Simulation summary

[DFT-r2SCAN] Zn2ScPN4 (I-4): calculated smallest direct gap = 3.562 eV
[MACE-MPA-0 (machine-learned potential)] Sr3Ir (P6322): shear modulus (Hill average) = 11.39 GPa, Young's modulus (Hill average) = 29.44 GPa, elastic constant C11 = 36.05 GPa, elastic constant C12 = 15.91 GPa, elastic constant C13 = 17.39 GPa, elastic constant C33 = 39.46 GPa
[DFT-HSE06] HfTeF2 (Pmmn): calculated band gap = 0.97 eV
[DFT-r2SCAN] CdTi2C (R-3m), keeping the MgTi2C lattice: density of states within about 0.2 eV of the Fermi level = 0.472 states/eV per atom, mean Fermi velocity = 3.560 10⁵ m/s
[LAK] Bi6O8Se (R-3) (remark: doubtful: it includes the strain energy of another functional's geometry): energy of formation = -1.25 eV per atom
[MACE-MPA-0 (machine-learned potential)] VSe (P63/mmc), +1.2% (10-10) biaxial strain (remark: not the ground state): energy relative to the unstrained cell = 0.721 meV/atom, mean in-plane stress, positive in tension = 0.550 GPa
[PBEsol+DMFT] TiCo2As2 (P-3m1): largest lasting moment of a d shell in the paramagnet = 0.193 μB, largest instantaneous moment of a d shell = 1.620 μB, mass enhancement of the quasiparticles = 1.342
[DFT-HSE06] Mg2MnCdSeTe3 (Pm) (remark: not the ground state): volume = 32.0 Å³ per atom